| Formula | Case | Theory | Remark | Result |
|---|---|---|---|---|
| clean Ge(111)-(2×2) with adatoms | neutral Sb atom on Ge's site, cell cross-section 1.66 nm² parallel to the surface | HSE06-D3(BJ)//r2SCAN+rVV10 | r2SCAN+rVV10 missed its lab check; its electronic state is in doubt | segregation energy from the sixth atomic layer to the second atomic layer, negative if favourable -0.61 eV |
| clean GaAs(111)B-2×2 | neutral Cd atom on Ga's site, 1.66 nm² cell | RPBE//r2SCAN+rVV10 | r2SCAN+rVV10 missed its lab check | segregation energy from the sixth atomic layer to the second atomic layer, negative if favourable -0.15 eV; segregation energy from the sixth to the fourth atomic layer, negative if favourable -0.10 eV |
| AlN(0001)-2x2 (clean, with Al adatoms) | neutral As atom on N's site, calculated in a cell of 1.00 square nanometers | RPBE//r2SCAN+rVV10 | r2SCAN+rVV10 missed its lab check; includes a rearrangement of the surface | segregation energy from the sixth atomic layer to the second atomic layer (negative if favourable) -2.83 eV; segregation energy from the sixth atomic layer to the fourth atomic layer (negative if favourable) -0.72 eV |